{"compound": "bare Ru(0001)", "system": "reaction C3H7O* → C3H6 + O* + H* at a full inhibitor layer of isopropanol (bound by iPrOH → C3H7O* + ½ H2; 3.8 per nm²), 1.57 nm² cell", "method": "rev-vdW-DF2//r2SCAN+rVV10", "remark": "r2SCAN+rVV10 missed its lab check on layers' densities and losses; other bonds change too; the products may lie far above their lowest places", "reaction energy before product desorption [eV]": 0.04}